Q: What does r2SCAN+rVV10 give for a single Co adatom on Cu(100) with Sn in a quarter of its top layer (remark: the adatom is metastable, as it's lower once it enters or rearranges the surface; the added element's arrangement is assumed)?
A: The energy change on exchange with a surface atom is -0.231 eV.